DFT results

Formula & Space group & System & Method & Remark & ΔE^f (q = -1, E$_F$ = E$_v$, hydrostatic, ΔV/V$_0$ = -1.5%) [meV] & ΔE^f (q = -1, E$_F$ = E$_v$, hydrostatic, ΔV/V$_0$ = +1.5%) [meV] & Formation enthalpy change of the defect in charge state -1 with +2% equibiaxial strain in the (001) plane, Fermi energy at the valence-band edge [meV] & ΔE^f (q = -1, E$_F$ = E$_v$, σ ∥ [100], ε = -1%) [meV] & ΔE^f (q = -1, E$_F$ = E$_v$, σ ∥ [100], ε = +1%) [meV] \\
\hline
monoclinic zirconia & P2$_1$/c & $\mathrm{La_{Zr}}$-$\mathrm{Ta_{Zr}}$, lowest formation energy configuration for each q & DFT-HSE06 & the supercell may bias an open shell's anisotropy; not checked against measurements & 202 & -202 & -429 & 96 & -102 \\